Computed values

Task: estimate the evGW0@PBEsol result for AlHI (Immm, No. 71) (on the lattice of InHI).
Answer: calculated band gap Eg 2.31 eV

Q: What does HSE06 hybrid DFT give for Ta2Zr2VN5 (P-6m2)?
A: The calculated band gap Eg is 0.00 eV.

Task: estimate the TASK result for GaCl3 (R-3, No. 148) (at 3 GPa).
Answer: calculated band gap Eg 5.09 eV

Task: estimate the HSEsol result for GaNi2Pd (P4/mmm, No. 123) (-0.8% biaxial strain in the (110) plane).
Answer: calculated band gap Eg 0.00 eV

Q: What does r2SCAN+D3(BJ)-ATM give for KZrSbO5 (C2/c) (on the lattice of KZrPO5)?
A: The calculated band gap Eg is 2.67 eV.

Task: estimate the v2-sregTM result for Co2Gd2Si3Ge3 (C2, No. 5).
Answer: calculated band gap Eg 0.00 eV

Task: estimate the DFT (PBEsol) result for CaPd2PAs (I4mm).
Answer: calculated band gap Eg 0.00 eV

Task: estimate the r2SCAN meta-GGA result for Al5In2As4Sb3 (R3m, No. 160) (remark: doubtful: the gap is so narrow that the bands may be crossed or inverted).
Answer: calculated band gap Eg 0.08 eV

Q: What does HSE06 hybrid DFT give for Ra2NaO6Br (Fm-3m, No. 225) (-1.5% biaxial strain in the (001) plane)?
A: The calculated band gap Eg is 2.85 eV.

Task: estimate the DFT (PBEsol) result for Lu3Si2N3O4 (I-4m2).
Answer: calculated band gap Eg 1.84 eV

Q: What does HSE06 hybrid DFT give for HgMgTe2 (Pmn2_1, No. 31)?
A: The calculated band gap Eg is 1.29 eV.

Q: What does revM11 give for MgPb3S2Se2 (R3m, No. 160)?
A: The calculated band gap Eg is 5.57 eV.

Task: estimate the HSE06 hybrid DFT result for KInO2 (P63/mmc) (-1% biaxial strain in the (11-20) plane).
Answer: calculated band gap Eg 3.78 eV

Task: estimate the SCAN+rVV10 result for InAl3S6 (Cm, No. 8) (+3% biaxial strain in the (001) plane, other dimensions held).
Answer: calculated band gap Eg 2.94 eV

Q: What does r2SCAN meta-GGA give for Hg2CdS3 (P3m1, No. 156)?
A: The calculated band gap Eg is 0.24 eV.

Q: What does optB88-vdW+U give for InPd2Gd (Fm-3m, No. 225) (+1% biaxial strain in the (001) plane)?
A: The calculated band gap Eg is 0.00 eV.